First-principles data

[r2SCAN+SOC] Ti4Nb4Ir [I4/mmm], (1 1 0) face, 13.6 Å film: E_vac − E_F = 4.77 eV
[DFT-PBEsol] IrNi5Zn4 [P4/mmm], (1 1 0) face, 3.7 Å film: E_vac − E_F = 4.81 eV